First-principles data

| Formula | System | Method | Remark | Result |
|---|---|---|---|---|
| unmodified ruthenium (0001) | ordered monolayer of the amine C6H7N (R-NH2 → RNH2*, R = phenyl), 4.54 molecules per nm², 2 per cell | rev-vdW-DF2 | not every molecule is bonded to the surface | mean number of adsorbate–substrate bonds 0.5 per molecule; length of the bond between the molecule's nitrogen atom and the surface ruthenium atom 2.22 Å |
| unmodified tungsten (110) | ordered monolayer of the thiol C7H8S (R-SH → RS* + ½ H2, R = benzyl), 4.72 molecules per nm², 2 per cell | rev-vdW-DF2 | - | mean number of adsorbate–substrate bonds 2.5 per molecule; average S–W bond length (molecule–surface) 2.48 Å |
| unmodified copper (100) | ordered monolayer of the phosphonic acid C6H7O3P (R-PO(OH)2 → RPO3* + H2, R = phenyl), 3.94 molecules per nm², 2 per cell | rev-vdW-DF2 | - | mean number of adsorbate–substrate bonds 4 per molecule; average O–Cu bond length (molecule–surface) 1.97 Å |
| alpha-phase Al$_{2}$O$_{3}$ with a clean exposed (0001) plane | ordered monolayer of the sulfonic acid C6H6O3S (R-SO3H → RSO3* + H*, R = phenyl, H* on a surface anion), 5.11 molecules per nm², 2 per cell | rev-vdW-DF2 | includes a rearrangement of the surface | mean number of adsorbate–substrate bonds 2 per molecule; average O–Al bond length (molecule–surface) 2.04 Å |
| anatase-type TiO$_{2}$ with a clean exposed (101) plane | ordered monolayer of the phosphonic acid C2H7O3P (R-PO(OH)2 → RPO3H* + H*, R = ethyl, H* on a surface anion), 2.58 molecules per nm², 1 per cell | rev-vdW-DF2 | - | mean number of adsorbate–substrate bonds 2 per molecule; average O–Ti bond length (molecule–surface) 2.04 Å |
| unmodified cobalt (0001) | ordered monolayer of the amine C6H7N (R-NH2 → RNH2*, R = phenyl), 3.17 molecules per nm², 1 per cell | rev-vdW-DF2 | - | mean number of adsorbate–substrate bonds 1 per molecule; length of the bond between the molecule's nitrogen atom and the surface cobalt atom 2.14 Å |
| bare ($\bar{1}$11)-oriented monoclinic HfO$_{2}$ surface | ordered monolayer of the amine C6H7N (R-NH2 → RNH2*, R = phenyl), 2.29 molecules per nm², 1 per cell | rev-vdW-DF2 | - | mean number of adsorbate–substrate bonds 1 per molecule; length of the bond between the molecule's nitrogen atom and the surface hafnium atom 2.41 Å |